Computed values

We ran rev-vdW-DF2//r2SCAN+rVV10 on the reaction Hf(NMe2)4 → C8H23HfN4* + H* (by C-H scission; Hf(NMe2)4 = tetrakis(dimethylamido)hafnium) at a full inhibitor layer of ethanol (bound by EtOH → C2H5O* + ½ H2; 5.4 per nm²) on clean (0001) facet of Co (simulation cell cross-section 1.47 nm²) (remark: not checked against measurements; the inhibitors move aside, over an unknown barrier) and found that its reaction energy (from the separated reactants to the adsorbed products) is 1.07 eV.
When the reaction O-H* + HfCp2Me2 → O-Hf(C5H5)Me2* + CpH (HfCp2Me2 = bis(cyclopentadienyl)dimethylhafnium) on amorphous SiO2 with 4.1 OH per nm² (1.45 nm² cell) is calculated with rev-vdW-DF2//r2SCAN+rVV10 (remark: not checked against measurements; one patch of a glass that a learned potential made; the slab has a lower form), the reaction energy (from the separated reactants to the adsorbed products) is -0.85 eV, the reaction energy (from the separated reactants to the separated products) is -0.51 eV and the desorption energy of the gaseous product is 0.34 eV.
When AlH(CH₃)F* → AlH(CH₃)* + F* on Al/Rh-terminated RhAl(110) is calculated with rev-vdW-DF2 (remark: this method puts whole depositions too far uphill; a bond is so stretched that an adsorbate may be little more than its pieces), the reaction energy (each species adsorbed separately) is 0.80 eV.
We ran optB88-vdW//rev-vdW-DF2 on the decomposition of surface-bound CH₃F to surface-bound CH₃ and fluorine adatom on Ir(111) (remark: not checked against measurements) and found that its reaction energy (each species adsorbed separately) is -0.39 eV.
When the bond-breaking step CH₃CH₂OH* → CH₃CHOH* + hydrogen adatom on rhodium (111) with a preadsorbed CO density of 9.9 nm⁻² (cell cross-section 1.01 nm^2) is calculated with rev-vdW-DF2 (remark: not checked against measurements; includes a transfer of charge that depends on the cell, and is probably overstated), the reaction energy (each species adsorbed separately) is 0.05 eV.
When the reaction HfCpCl3 → Hf(C5H5)Cl2* + Cl* (opening one of the surface's Si-Si bonds; HfCpCl3 = trichloro(cyclopentadienyl)hafnium) on Si(100)-(2×1), with one H on each dimer atom (1.18 nm² cell) is calculated with ωB97M-V//r2SCAN+rVV10 (remark: not checked against measurements), the reaction energy (from the separated reactants to the adsorbed products) is 0.32 eV.
We ran r2SCAN+rVV10 on the etch step *MoF3 + *F → MoF4(g) (the Mo is an adatom, and takes F from the terrace) on Mo(110) at a terrace loading of 8.0 F/nm² (1.12 nm^2 surface supercell) (remark: not checked against measurements) and found that its reaction energy (to the adsorbed products, before desorption) is -0.23 eV.
We ran rev-vdW-DF2 on the reaction cyclo[CH2CHCHCHCHCH]* → C6H6* + H* on Ru(10-15) (remark: not checked against measurements) and found that its reaction energy (each species adsorbed separately) is -0.55 eV.
We ran r2SCAN+rVV10 on the reaction Si-N + H2O → Si-OH + H-N of one molecule with one Si-N bond in hydrogenated amorphous silicon carbonitride (SiCN:H) with 39% H (modelled as Si36N22C28H54) (lowest found in a search over such bonds) (remark: this method missed its lab check on reaction energies; the glass is a bond-switching model) and found that its reaction energy (from the free gas and the empty glass, negative if favourable) is -1.74 eV.
When Br atom transfer from adsorbed MoOBr to the Si-terminated (112) surface of tetragonal MoSi₂, leaving MoO* is calculated with rev-vdW-DF2 (remark: this method puts whole depositions too far uphill), the reaction energy (each species adsorbed separately) is 0.20 eV.
When *CH₃CH → *CH₃ + *CH on the Si-terminated (111) facet of C54-TiSi₂ is calculated with rev-vdW-DF2 (remark: not checked against measurements), the reaction energy (each species adsorbed separately) is -0.10 eV.
We ran optB88-vdW//r2SCAN+rVV10 on the reaction O-H* + Hf(MeCp)2Me(OMe) → O-Hf(MeCp)2Me* + MeOH (Hf(MeCp)2Me(OMe) = methoxo(methyl)bis(methylcyclopentadienyl)hafnium) at a full inhibitor layer of trimethoxy(propyl)silane (bound by Si(nPr)(OMe)3 + H* → SiC5H13O2* + CH4O; 2.5 per nm²), less one molecule per cell, on amorphous HfO2 with 6.7 OH per nm² (1.19 nm² cell) (remark: not checked against measurements; one patch of a glass that a learned potential made; the separated products may be too high) and found that its reaction energy (from the separated reactants to the separated products) is 0.74 eV.
We ran optB88-vdW//rev-vdW-DF2 on Ta(CO)* dissociation to Ta* + CO* over Al-terminated Al₃Ta(110) (remark: this method puts whole depositions too far uphill) and found that its reaction energy (each species adsorbed separately) is 1.28 eV.
When the reaction O-H* + AlMe3 → O-AlMe2* + CH4 (AlMe3 = trimethylaluminium) at a full inhibitor layer of acetic acid (bound by AcOH + OH* → C2H3O2* + H2O; 5.4 per nm²) on OH-terminated amorphous Al₂O₃ (7.2 OH nm⁻²) (simulation cell cross-section 1.11 nm²) is calculated with rev-vdW-DF2//r2SCAN+rVV10 (remark: not checked against measurements; one patch of a glass that a learned potential made; the reference layer relaxed to a lower form; the slab has a lower form), the reaction energy (from the separated reactants to the adsorbed products) is -0.07 eV and the reaction energy (from the separated reactants to the separated products) is -1.66 eV.
We ran RPBE//rev-vdW-DF2 on the surface reaction AlH(CH₃)₂Cl(ads) + RuCl₃(ads) → Ru(CH₃)Cl₃(ads) + AlH(CH₃)Cl(ads) on Al-terminated RuAl(100) (remark: this method puts whole depositions too far uphill; a bond is so stretched that an adsorbate may be little more than its pieces) and found that its reaction energy (each species adsorbed separately) is -0.24 eV.
When the etch step (*N)SiF3 + HF(g) + HF(g) → *NH + HF(g) + SiF4(g) (HF breaking the last Si-N back bond, with a second HF as the proton's relay; once the site has reacted with 2 HF) on F/NH-terminated a-Si₃N₄ (4.3 F/nm², 4.3 NH/nm²) (scission of the 1.68 Å bond at the Si with starting bonds Si-F 1.57, 1.57, 1.58 Å and Si-N 1.68 Å, in-plane cell area 1.16 nm²) is calculated with HSE06-D3(BJ)//r2SCAN+rVV10 (remark: not checked against measurements; its edge-sharing tetrahedra may be unusually reactive; one patch of a glass that a learned potential made; one site of one small amorphous model; the reference surface relaxed to a lower form; the surface is metastable, as it has a lower form), the reaction energy (from the separated reactants to the separated products) is -0.27 eV, the reaction energy (from the separated reactants to the adsorbed products, before desorption) is -0.96 eV and the desorption energy of both gaseous products is 0.68 eV.
When the reaction SiH3SiH2SiH2* → SiH2SiH2* + SiH3* on Ru/Si-terminated CsCl-type RuSi(110) is calculated with r2SCAN+rVV10//rev-vdW-DF2 (remark: not checked against measurements; an adsorbate has partly split; a bond is so stretched that an adsorbate may be little more than its pieces), the reaction energy (each species adsorbed separately) is 0.12 eV.
When the reaction HfCp(NMe2)3 → Hf(C5H5)(NMe2)2* + NMe2* (HfCp(NMe2)3 = (cyclopentadienyl)tris(dimethylamido)hafnium) at a full inhibitor layer of acetic acid (bound by AcOH → C2H3O2* + ½ H2; 6.7 per nm²), less one molecule per cell, on bare Cu(111) (1.48 nm² cell) is calculated with r2SCAN+rVV10 (remark: not checked against measurements; a product has no bond to the surface, and might desorb; a surface atom is drawn up, over an unknown barrier; the inhibitors move aside, over an unknown barrier), the reaction energy (from the separated reactants to the adsorbed products) is 0.18 eV.
We ran r2SCAN+rVV10//rev-vdW-DF2 on cyclo[CCH₂CH₂CHCHCHCH₂CH]* → cyclo[CCCH₂CH₂CHCHCHCH₂]* + H* on Al/Ir-terminated IrAl(110) (remark: not checked against measurements) and found that its reaction energy (each species adsorbed separately) is -0.65 eV.
We ran r2SCAN+rVV10//rev-vdW-DF2 on the reaction CCN* → C2* + N* on Si-terminated NiSi2(111) (remark: not checked against measurements) and found that its reaction energy (each species adsorbed separately) is 1.54 eV.
When the reaction BN* → B* + N* on Si-terminated TaSi2(10-12) is calculated with optB88-vdW//rev-vdW-DF2 (remark: not checked against measurements; the surface itself rearranges), the reaction energy (each species adsorbed separately) is -0.21 eV.
When the reaction Cu(dmap)* → Cu(CH3N(CH3)CH2C(CH3)O)* + H* on Al-terminated θ-CuAl2(001) (dmap: 1-dimethylamino-2-propoxide) is calculated with RPBE//rev-vdW-DF2 (remark: this method puts whole depositions too far uphill), the reaction energy (each species adsorbed separately) is 0.61 eV.
When the reaction O-H* + B2H6 → O-BH2* + BH3* + H2 (with further changes of bonds) on NH₂/OH/NH-terminated amorphous Si₂N₂O (1.7, 3.4 and 3.4 groups/nm², respectively) (simulation cell cross-section 1.18 nm²) is calculated with ωB97M-V//r2SCAN+rVV10 (remark: not checked against measurements; its edge-sharing tetrahedra may be unusually reactive; one patch of a glass that a learned potential made; other bonds change too; the gaseous product is hardly bound there; the slab has a lower form), the reaction energy (from the separated reactants to the adsorbed products) is -0.23 eV.
When the reaction Ta((CH3)3CNH2)(NH)* → Ta(NH)* + (CH3)3CNH2* on N-terminated ε-TaN(10-11) is calculated with RPBE//rev-vdW-DF2 (remark: this method puts whole depositions too far uphill), the reaction energy (each species adsorbed separately) is -0.17 eV.
When CH₃O* → HCHO* + H* on the Al-terminated Al₃Ti(110) surface is calculated with r2SCAN+rVV10//rev-vdW-DF2 (remark: not checked against measurements), the reaction energy (each species adsorbed separately) is 0.96 eV.
We ran ωB97M-V//r2SCAN+rVV10 with a CCSD(T) cluster correction on the reaction BH2* → BH* + H* (decomposition of an adsorbed fragment; the group's H moves to a surface Si atom that is two bonds from its site) at two neighbouring top atoms (Si-BH2 and bare Si) on otherwise H-covered 4H-SiC(0001) (0.98 nm² cell) (remark: not checked against measurements) and found that its reaction energy is 0.41 eV.
We ran r2SCAN on r2SCAN+rVV10 geometries on the reaction Si-O + H2O → Si-OH + H-O of one molecule with one Si-O bond in fluorinated silicate glass (SiOF) containing 7 at.% F (Si₃₆F₈O₆₈ cell) (for one representative 1.63 Å Si–O bond, attacked Si coordinated by 4 O, leaving O by 2 Si, Si–O–Si angle 130°) (remark: the same calculation in r2SCAN+rVV10 missed its lab check on reaction energies; the glass is a bond-switching model) and found that its reaction energy (from the free gas and the empty glass, negative if favourable) is 0.45 eV.
We ran RPBE//r2SCAN+rVV10 on the reaction SiMe3(NEt2) → C7H18NSi* + H* (by C-H scission, on the surface's metal atoms; SiMe3(NEt2) = (diethylamino)trimethylsilane) on clean TiN(100) (simulation cell cross-section 1.16 nm²) (remark: not checked against measurements) and found that its reaction energy (from the separated reactants to the adsorbed products, with the surface annealed) is 1.73 eV.
When the reaction O-H* + TiCl4 → O-TiCl3* + HCl (first ligand exchange) on hydroxylated (001) surface of anatase TiO₂, bearing 4.7 terminal OH groups per square nanometre (periodic surface cell, 1.28 nm²) is calculated with rev-vdW-DF2//r2SCAN+rVV10 (remark: not checked against measurements; other bonds change too), the reaction energy (from the separated reactants to the separated products) is -0.06 eV, the reaction energy (from the separated reactants to the adsorbed products, before desorption) is -0.49 eV and the desorption energy of the gaseous product is 0.43 eV.
When the etch step *NiCl + *Cl → NiCl2(g) (the Ni is an adatom, and takes Cl from the terrace) on NiAl(110) at a terrace Cl density of 6.5 per nm² (0.92 nm^2 surface supercell) is calculated with RPBE//r2SCAN+rVV10 (remark: not checked against measurements; a structure isn't fully relaxed), the reaction energy (to the adsorbed products, before desorption) is -0.08 eV and the reaction energy (to the adsorbed product in its lowest form found) is -0.11 eV.
We ran rev-vdW-DF2 on the reaction HCO* → CH* + O* on Si-terminated CoSi2(111) (remark: not checked against measurements) and found that its reaction energy (each species adsorbed separately) is 0.34 eV.
When the reaction [C5H13O2Si]* + HfCl4 → Cl* + [C5H13O2Si]HfCl3* at a full inhibitor layer of trimethoxy(propyl)silane (bound by Si(nPr)(OMe)3 + H* → SiC5H13O2* + CH4O; 2.3 per nm²) on hydroxylated (1̄11) surface of monoclinic ZrO₂, with 4.5 bridging OH groups per nm² (simulation cell cross-section 1.33 nm²) is calculated with optB88-vdW//r2SCAN+rVV10 (remark: not checked against measurements; in the adsorbed product the ligand only bridges to the surface; other bonds change too), the reaction energy (from the separated reactants to the adsorbed products) is -0.35 eV.